crystal; case; theory; remark; B 1s binding energy shift with respect to the pristine bulk [eV]; B 1s initial-state CLS vs. defect-free bulk [eV]; screening contribution to the B 1s binding-energy shift with respect to the pristine crystal [eV]
c-BN; H_{i}-S_{N} complex, charge 0, atom: B with 1 H at 1.14 Å, 3 N at 1.57 Å and 1 S at 2.00 Å, 1.1 Å from the defect; r2SCAN ΔSCF; such values missed their lab check, which had only other elements; -1.23; -0.85; -0.38